Calculated properties

Calculations on the gas-phase reaction SiMe3(NHSiMe3) + HF → SiMe2F(NHSiMe3) + CH4 with CCSD(T)//PBE0-D3(BJ) yield an enthalpy change of the reaction at 298 K of -161.1 kJ mol⁻¹. Calculations on an O atom (bonded to 2 Ga and 1 Zn; 2.89 Å from the defect) at an O vacancy (charge 0; the missing O was bonded to 2 Ga and 2 Zn; nearest metals Ga at 1.6 Å, Ga at 1.7 Å, Zn at 2.6 Å, Zn at 2.8 Å and Zn at 3.3 Å) in amorphous gallium-zinc oxide (1:2 Ga:Zn) with r2SCAN (remark: such values missed their lab check; a learned potential made the glass; includes a lasting rearrangement of the glass) yield a C_Q (e²qQ/h) of ¹⁷O of 4.49 MHz and an EFG asymmetry parameter η of 0.87. Calculations on the (Fe(i) + B(Si)) complex in diamond cubic silicon (+1 charge state, spin-2, near-Cs symmetry) with r2SCAN on HSE06 geometries yield a combined contribution of all boron atoms to the net spin magnetisation of 0.08 electrons, a combined contribution of all iron atoms to the net spin magnetisation of 2.69 electrons and a combined contribution of all silicon atoms to the net spin magnetisation of 1.23 electrons. Calculations on a Ga atom (bonded to 6 O at 1.94 to 2.20 Å) in amorphous In-Ga-Zn-O (In:Ga:Zn = 5:1:3) (pristine structure from quench run 4) with LAK on r2SCAN geometries (remark: such values missed their lab check; a learned potential made the glass) yield a ⁷¹Ga quadrupolar coupling constant C_Q of 15.0 MHz. With PBE0-D3(BJ), we obtain for gaseous [Al(NMe2)3]2 a shortest centre–ligand Al–N bond length of 1.799 angstrom, a longest Al–N distance from central atom to ligand of 1.973 angstrom, an intrinsic atomic orbital (IAO) charge of the central Al atom of 1.16 e, a Q_Bader of the central Al of 2.47 e and a spacing between the two central atoms of 2.794 angstrom. Calculations on the gas-phase dissociative electron attachment e⁻ + AlCl(OiPr) → AlCl + OiPr⁻ with CCSD(T)//ωB97X-D3(BJ) (remark: not checked against measurements) yield a 0 K thermochemical threshold energy of 1.09 eV. With transition-state theory with Eckart tunneling on PW6B95-D3(BJ)//ωB97X-D3(BJ), we obtain for the gas-phase addition RuO4 + HCHO → RuO2(HCOO)(OH) (remark: not checked against measurements; spin-contaminated; part of the path wasn't followed, so the barrier may be higher; may be far slower at low pressure) a log10 rate constant (cm3 molecule-1 s-1, 100 °C, high-P limit) of -17.8, a log10 rate constant (cm3 molecule-1 s-1, 200 °C, high-P limit) of -16.7, a log10 rate constant (cm3 molecule-1 s-1, 300 °C, high-P limit) of -15.9 and a log10 rate constant (cm3 molecule-1 s-1, 400 °C, high-P limit) of -15.3. Calculations on the (110) antiphase boundary in boron arsenide (F-43m) (after in-plane rigid-body translation from the ideal structure, free electron concentration 10×10²⁰ cm⁻³) with r2SCAN yield an expansion normal to the fault plane of -0.005 angstrom. Calculations on F interstitial defect in amorphous In2O3 (fluoride site in the -1 state, F bound to 3 In (2.13, 2.24, 2.63 Å), EF at the CB edge, vs. ½F2) with HISS (remark: a learned potential made the glass; not checked against measurements; one site in one model) yield a formation energy in charge state -1 of -3.94 eV. Calculations on interstitial H next to interstitial O in hexagonal La2O3 (P-3m1) (charge +1, on the O site with 6 La at 2.73 Å) with r2SCAN (remark: such values missed their lab check, which had only other elements) yield an initial-state chemical shift of the lanthanum 3d binding energy for one atom 4.4 Å from the centre of the defect, referenced to the perfect lattice of 0.09 eV. Calculations on a C atom (in C5H5Co; bonded to H, 2 C and Co; one of 5 alike) of reacted CoCp(CO)2 (split into C5H5Co (on Si and Ti), CO (on Ti) and CO (on Si and Ti)) on bare C54-TiSi2(001) (coverage 0.64 per nm²) with r2SCAN on r2SCAN+rVV10 geometries (remark: the thin slab distorts; the surface is metastable, as it has a lower form; other products may be lower) yield a ground-state q_Bader(C) of -0.08 e, a net Bader charge of the core-ionized carbon atom, core-hole charge included of -1.23 e, a Bader electrons gained by the adsorbate upon core-hole creation (overestimates the charge transfer) of 0.82 and a range of initial-state C 1s core-level shifts among like atoms (max − min) of 0.37 eV. Calculations on a free-standing (-101) film of 8 cation layers cut from monoclinic (P21/c) ZrO2 (at +3% biaxial strain, bare) with one-shot HSE06 on r2SCAN+rVV10 orbitals and geometries (remark: not checked against measurements; the k-mesh can miss a band edge) yield an average ionization potential of the two surfaces of 7.29 eV, an electron affinity E_vac − EC (avg. of both sides) of 1.68 eV and a calculated VBM–CBM gap (counting any surface states) of 5.61 eV. Calculations on the initial uptake of (tert-butylimido)tris(dimethylamido)tantalum after the inhibitor aniline (100 Pa; a layer with a one-molecule gap in each cell wherever it stays) on clean W(110) vs. a-Si3N4, σ(NH2) = 4.3 nm⁻², σ(NH) = 4.3 nm⁻² (under 10 Pa of precursor) with transition-state theory on r2SCAN+rVV10 (no better than guessing on published processes) (remark: this method missed its lab check on sticking probabilities; first steps on ideal surfaces, not a film's selectivity; one patch of a glass that a learned potential made; the slab has a lower form; this approach missed its lab check on selectivity; uptake on W(110) may be too high) yield a decadic logarithm of the uptake rate ratio r(W(110))/r(Si3N4) at 150 °C of 1.1 and a decadic logarithm of the uptake rate ratio r(W(110))/r(Si3N4) at 250 °C of 2.5. Calculations on a surface Ru atom (bonded to H, 6 Al and 4 Ru; level with the adsorbate-free surface's top heavy atom) beside intact adsorbed SiMe3(NMe2) on clean RuAl(110) (areal coverage of 1.00 per square nanometer) with RPBE ΔSCF on r2SCAN+rVV10 geometries (remark: its lab check passed, but had no case like this) yield a Ru 3d5/2 core-level shift with respect to the substrate line of -0.08 eV. Calculations on an unsupported nanowire of diameter 1.31 nm with its axis along [111], made of scandium trialuminide (Pm-3m) (56-atom Al42Sc14 repeat unit, axial transport at 300 K) with r2SCAN (remark: not checked against measurements) yield a ballistic Landauer conductance at μ − EF = -0.2 eV of 4.24 G₀, a ballistic Landauer conductance at μ − EF = -0.1 eV of 4.37 G₀, a ballistic Landauer conductance at μ − EF = +0.1 eV of 2.99 G₀ and a ballistic Landauer conductance at μ − EF = +0.2 eV of 2.07 G₀. With PW6B95-D3(BJ)//ωB97X-D3(BJ), we obtain for the gas-phase reaction CoCp(CO) + Si(NH2)(OSiH3)3 → CoH(NHSi(OSiH3)3)Cp(CO) (second reactant: a molecular model of an amino group on oxide; surface modeled: silicon oxynitride) (remark: not checked against measurements) a ΔH of reaction at 298 K of 40.3 kJ mol⁻¹. Calculations on the reaction Hf(NEtMe)4 → Hf(NEtMe)3* + NEtMe* (Hf(NEtMe)4 = tetrakis(ethylmethylamido)hafnium) at a full inhibitor layer of 3-hexyne (bound by hexyne → C6H9* + ½ H2; 2.7 per nm²), less one molecule per cell, on bare Cu(111) (1.48 nm² cell) with r2SCAN+rVV10 (remark: the inhibitors move aside, over an unknown barrier) yield a Bader charge of the reacting Cu atom at the transition state of 0.22 e, a Bader charge of the reacting Hf atom at the transition state of 2.35 e and a Bader charge of the reacting N atom at the transition state of -1.08 e. With HSE06 (partly with r2SCAN force constants) + T-matrix and Boltzmann transport, we obtain for Zr on C's site in C (Fd-3m) (neutral, 1e20 defects/cm³) (remark: the same calculation in r2SCAN missed its lab check; from a small supercell, whose images affect the defect strongly) a 300 K lattice thermal conductivity with phonon MFPs boundary-limited to 20 nm of 59.6 W/(m·K), a 300 K lattice thermal conductivity with phonon MFPs boundary-limited to 100 nm of 147 W/(m·K) and a 300 K lattice thermal conductivity with phonon MFPs boundary-limited to 1000 nm of 250 W/(m·K). With HSE06 on r2SCAN geometries, we obtain for an H atom (neighbours Zn at 1.73 Å (which has 4 O), In at 1.87 Å (5 O); nearest O at 2.36 and 2.39 Å) at interstitial H (charge 0; as H on metal; nearest metals Zn at 1.7 Å, In at 1.9 Å, In at 2.8 Å, Zn at 2.9 Å and Zn at 3.0 Å) in amorphous In-Ga-Zn-O (In:Ga:Zn = 3:1:2) (remark: a learned potential made the glass; the structure isn't a minimum in HSE06; this form is never the stable one in HSE06) a ¹H Fermi contact hyperfine coupling of 505 MHz, a smallest-magnitude eigenvalue of the ¹H hyperfine matrix of 502 MHz, a principal value of A(¹H) with the second-largest magnitude of 504 MHz and a principal ¹H hyperfine coupling constant of greatest magnitude of 508 MHz. Calculations on the reaction [C4H7O]* + HfCp(NMe2)3 → NMe2* + [C4H7O]Hf(C5H5)(NMe2)2* (HfCp(NMe2)3 = (cyclopentadienyl)tris(dimethylamido)hafnium) at a full inhibitor layer of butanal (bound by butanal → C4H7O* + ½ H2; 3.8 per nm²), less one molecule per cell, on clean Ru(0001) surface (in-plane cell area 1.57 nm², pressure of the gas 10 Pa) with transition-state theory on rev-vdW-DF2//r2SCAN+rVV10 (remark: not checked against measurements; from a constrained structure, not a true saddle; the product can fall back, so it assumes a further step that takes 1 s; with estimated vibrations) yield a log10(net TOF / s⁻¹) at 150 °C, without competing reactions of -9.3, a log10(net TOF / s⁻¹) at 250 °C, without competing reactions of -9.0 and a log10(net TOF / s⁻¹) at 350 °C, without competing reactions of -10.4. Calculations on the gas-phase reaction ZnH(NiPr2) → ZnH(NHiPr) + propene with transition-state theory on PBE0-D3(BJ) (remark: not checked against measurements) yield a common logarithm of the unimolecular rate coefficient in the high-pressure limit (s⁻¹), 200 °C of -15.1, a common logarithm of the unimolecular rate coefficient in the high-pressure limit (s⁻¹), 300 °C of -10.1 and a common logarithm of the unimolecular rate coefficient in the high-pressure limit (s⁻¹), 400 °C of -6.6. Calculations on tantalum substituting for tungsten in a free-standing 2H Janus WSSe single layer with HSE06 (remark: depends on the cell's size; such values missed their lab check) yield a (0/+1) level relative to the valence band maximum of -0.21 eV, a (0/+1) level's depth below the conduction band minimum of 2.45 eV and a (+1/0) transition level referenced to vacuum of -6.03 eV. Calculations on Si-for-Ta substitution in amorphous Cu50Ta50 (sample mean, one value per site) with r2SCAN (remark: a learned potential made the glass) yield a QTAIM charge of Si of -0.70 e, a Bader region volume of the Si atom of 16.4 Å3, a μ(Si) of 0.0 μ_B and a nearest-neighbor distance of Si of 2.45 angstrom. With LDA, we obtain for wz-GaN:Ca,Si with 8.33% Ca and 8.33% Si as percentages of all cation sites (zero stress, single Ga40Ca4Si4N48 SQS, lowest-energy unconstrained switching path found, 48 f.u. reversed) (remark: not checked against measurements) a polarization reversal barrier of 96.1 meV per formula unit. Calculations on the gas-phase reaction Se(OEt)2 → Se(OH)(OEt) + C2H4 with CCSD(T)//PBE0-D3(BJ) (remark: not checked against measurements) yield an enthalpy change of the reaction at 298 K of 64.6 kJ mol⁻¹. With HISS, we obtain for a Si dangling bond (backed by two Si and one O) near the interface of HfO2 on Si(001) (0.6 Å into the Si from interface 2, the lower (001) face of Si against HfO2, total charge 0, reaction: Si• + NH3 → Si-NH2 + H) (remark: one path at one site in one model; the bonds that change differ from those named; the released atom ends up bonded, not free; not checked against measurements) an activation energy of the reverse reaction of 0.68 eV. With CCSD(T)//ωB97X-D3(BJ), we obtain for the gas-phase EI fragmentation HfF2(NH2) + e⁻ → [HfF(NH2)]⁺ + F + 2e⁻ (remark: not checked against measurements) a 0 K thermochemical threshold energy of 13.70 eV. With transition-state theory on rev-vdW-DF2//r2SCAN+rVV10, we obtain for the reaction SiH3(NSi2H6) → SiH2(NSi2H6)* + H* at a full inhibitor layer of aniline (bound by aniline → C6H6N* + ½ H2; 2.0 per nm²) on clean W(110) surface (in-plane cell area 1.48 nm², pressure of the gas 10 Pa) (remark: not checked against measurements; from a constrained structure, not a true saddle; with estimated vibrations) a log10 of the reaction probability per impingement at T = 250 °C of 0.0. Calculations on chemical (antisite) disorder in Al3Li (Pm-3m) (S_LRO = 0.74, versus 1 for the ordered crystal and 0 for random site occupancy) with r2SCAN on PBEsol geometries yield an approximate Li share of the projected DOS at the Fermi level of 14 % and an approximate Al share of the projected DOS at the Fermi level of 86 %. Calculations on the gas-phase dissociative electron attachment e⁻ + PH2(OiPr) → PH(OiPr) + H⁻ with r2SCAN-D4//ωB97X-D3(BJ) (remark: not checked against measurements) yield a 0 K thermochemical threshold energy of 2.43 eV. Calculations on the reaction Ru(tmm)(CO)3 → Ru(tmm)(CO)2* + CO (Ru(tmm)(CO)3 = tricarbonyl(trimethylenemethane)ruthenium) on a-Si3N4 with 4.3 NH2/nm² and 4.3 NH/nm² (in-plane cell area 1.16 nm², pressure of the gas 10 Pa) with transition-state theory on rev-vdW-DF2//r2SCAN+rVV10 (remark: this method missed its lab check on sticking probabilities; its edge-sharing tetrahedra may be unusually reactive; one patch of a glass that a learned potential made; the slab has a lower form) yield a log10(net TOF / s⁻¹) at 150 °C, without competing reactions of -12.6, a log10(net TOF / s⁻¹) at 250 °C, without competing reactions of -10.3, a log10(net TOF / s⁻¹) at 350 °C, without competing reactions of -8.6 and a log10(net TOF / s⁻¹) at 450 °C, without competing reactions of -7.4. Calculations on an In atom (bonded to 6 O at 2.10 to 2.39 Å) in amorphous indium-gallium oxide (2:1 In:Ga) (pristine structure from quench run 2) with HSE06 on r2SCAN geometries (remark: such values missed their lab check, which had only other elements; a learned potential made the glass) yield a ¹¹⁵In quadrupolar coupling constant C_Q of 221 MHz.